Computed values

Within PET-OMat-S (machine-learned potential), Co2CuSn intermetallic (Amm2, No. 38) is found to have a G_VRH of 51.79 GPa, a Hill-averaged Young's modulus of 138.4 GPa, a Γ-point frequency of the computational cell's topmost phonon branch of 252.6 cm-1, a Voigt-Reuss-Hill Poisson ratio ν_VRH of 0.337, a longitudinal sound velocity vl (polycrystalline) of 4.737 km/s and a vt (polycrystal) of 2.352 km/s.
HfZrNi2Au2Si4 (P-4m2, No. 115) (1/1 SL) was studied in PET-OMat-S (machine-learned potential), where its G_VRH equals 48.13 GPa, its Hill-averaged Young's modulus equals 130.8 GPa, its Voigt-Reuss-Hill Poisson ratio ν_VRH equals 0.359, its longitudinal sound velocity vl (polycrystalline) equals 4.764 km/s, its vt (polycrystal) equals 2.234 km/s and its θD from elastic constants equals 301.0 K.
Within WC, zinc-blende SiGe (F-43m) is found to have a G_VRH of 56.36 GPa, a Hill-averaged Young's modulus of 137.5 GPa, an elastic stiffness constant C11 of 137.9 GPa, an elastic stiffness constant C12 of 53.80 GPa, an elastic stiffness constant C44 of 68.56 GPa and a Voigt-Reuss-Hill Poisson ratio ν_VRH of 0.220.
Within SevenNet-l3i5 (machine-learned potential), the zinc vanadium sulfide Zn2VS4 (I-4, No. 82) is found to have a G_VRH of 20.26 GPa, a Hill-averaged Young's modulus of 51.65 GPa, an elastic stiffness constant C11 of 55.39 GPa, an elastic stiffness constant C12 of 30.88 GPa, an elastic stiffness constant C13 of 29.18 GPa and an elastic stiffness constant C33 of 54.87 GPa.